Calculated properties

Q: What does LAK on r2SCAN geometries give for a Ga atom (neighbours O at 1.82, 1.82 and 1.83 Å; nearest metal Zn at 2.75 Å; 2.15 Å from the defect) with the most spin in its sphere at an O vacancy (charge +1; the missing O was bonded to 1 In, 1 Ga and 1 Zn; nearest metals Zn at 1.7 Å, Ga at 2.1 Å, In at 2.5 Å, Ga at 3.2 Å and Ga at 3.5 Å) in InGaZnO4 (amorphous, quench rate = 270 K/ps) (remark: not checked against measurements; a learned potential made the glass; the isotropic part lacks core polarization; this form is never the stable one in HSE06)?
A: The isotropic hyperfine parameter for ⁶⁹Ga is 1052 MHz, the smallest-magnitude principal value of the ⁶⁹Ga hyperfine tensor is 987 MHz, the ⁶⁹Ga hyperfine principal value (intermediate in magnitude) is 988 MHz and the principal ⁶⁹Ga hyperfine coupling constant of largest magnitude is 1181 MHz.

Task: estimate the LAK on r2SCAN geometries result for a Ga atom (neighbours O at 1.89, 1.90, 1.94, 1.95 and 1.95 Å; nearest metal Ga at 2.89 Å; 4.93 Å from the defect) at an O vacancy (charge +1; the missing O was bonded to 3 Ga; nearest metals Ga at 1.8 Å, Ga at 1.9 Å, Ga at 2.2 Å, Ga at 3.4 Å and Ga at 3.5 Å) in amorphous form of Ga2O3 (remark: not checked against measurements; a learned potential made the glass; the isotropic part lacks core polarization; this form is never the stable one in HSE06).
Answer: isotropic hyperfine parameter for ⁶⁹Ga 44.2 MHz, smallest-magnitude principal value of the ⁶⁹Ga hyperfine tensor 41.7 MHz, ⁶⁹Ga hyperfine principal value (intermediate in magnitude) 42.0 MHz and principal ⁶⁹Ga hyperfine coupling constant of largest magnitude 48.8 MHz